First-principles data

LaMg4Ge2 [P42/mnm] | r2SCAN | magnetic moment per atom: 0.00 μB/atom
Ti6IrZn [Pm-3], (110) surface | r2SCAN | E_vac − EF: 3.35 eV
FeLaSrO4(110) slab [P4/nmm, no. 129], slab: large | the study of adsorption in HSE06+D4 (starting from r²SCAN's structures) | HSE06-D4 adsorption energy of OH: 0.04 eV
AuLa5Te4 [I4/m, no. 87] | r²SCAN+rVV10 | atomic volume: 33.0 Å3/atom
V16SnMg3O36 [I4, no. 79] | r²SCAN+U | magnetic moment per atom: 0.00 μB/atom
spinel magnesium orthogermanate, neutral vacant Mg site (Va_{Mg}) | r2SCAN | vacancy-induced change in total magnetic moment: 2 Bohr magnetons
ZrGa4O8 [C2/m, no. 12] | HSE06 | calculated Eg (direct): 4.71 eV | calculated band gap with SOC: 4.69 eV | density ρ: 5.40 g cm⁻³ | energy above the lowest-energy combination of other phases: 31 meV atom⁻¹
Nb2InB [P63/mmc] | r2SCAN | bulk modulus K: 153 GPa
delafossite AgInO2 [R-3m] | r2SCAN | formation energy per atom: -1.24 eV per atom
Y3C2 [Fddd, no. 70] | r²SCAN+rVV10 | atomic volume: 20.3 Å3/atom
WYN2 [Pnma, no. 62] | r²SCAN+rVV10 | formation energy per atom: -1.33 eV per atom
silver gallium telluride [I-42d, no. 122] | HSE06 | calculated Eg (direct): 1.19 eV | density ρ: 5.82 g cm⁻³ | energy above the lowest-energy combination of other phases: -61 meV atom⁻¹ [experiment: band gap = 1.32 eV (chalcopyrite, direct), density = 6.05 g/cm³ (chalcopyrite, X-ray)]
ordered Mg0.2Cd0.8Te [I-4, no. 82] | r2SCAN | shear modulus μ: 14 GPa | modulus of elasticity: 37 GPa
Al3MgLa2(10-17) slab [R-3m, no. 166] | r²SCAN+rVV10 | surface energy σ: 1.28 J m⁻²
CsCl-type iron rhodium | r2SCAN | magnetic moment per atom: 2.21 μB/atom [experiment: saturation moment per atom = 1.85 μB (CsCl-type, polycrystal, 52.0 at.% Rh; high-temperature ferromagnetic phase, extrapolated to 0 K, magnetization)]
Nb2Sr2NaO7(101) slab [I4/mmm, no. 139] | r2SCAN | E_vac − EF: 1.42 eV
niningerite (magnesium sulfide), neutral vacant Mg site (Va_{Mg}), magnesium chemical potential at its upper limit | r2SCAN | formation enthalpy: 5.99 eV
InAuLi6 [R-3m, no. 166] | r²SCAN+rVV10 | density ρ: 4.41 g cm⁻³ | energy above the lowest-energy combination of other phases: 14 meV atom⁻¹ | E_coh per atom: 2.33 eV per atom | density of states at the Fermi level: 0.34 per eV per atom
AlTi2Ge3 [Amm2, no. 38] | r2SCAN | formation energy per atom: -0.47 eV per atom
Cr12MgBa17S36 [P1, no. 1] | r2SCAN | largest atomic magnetic moment: 2.80 Bohr magnetons | magnetization: 0.00 T | energy of the lowest non-ferromagnetic order relative to the ferromagnetic state: -28 meV per magnetic atom
AgHoBaS3 [C2/m, no. 12] | HSE06+D3 (remark: 4f levels left out) | calculated bandgap energy: 1.69 eV
Ta4CN3 [Pm-3m, no. 221] | r2SCAN | atomic volume: 10.7 Å3/atom
ordered Zr0.5Ti1.5InN [P3m1, no. 156] | r²SCANh | atomic volume: 15.0 Å3/atom
CoBi12O20 sillenite | r2SCAN | shear modulus μ: 31 GPa | modulus of elasticity: 80 GPa